Sn2PbBaO6 (space group Pmm2), neutral V_O (site 4 of 4), 40-atom cell by r²SCAN => mean outward shift of the defect site's first shell of neighbours -0.075 Å, largest shift of a host atom 0.075 Å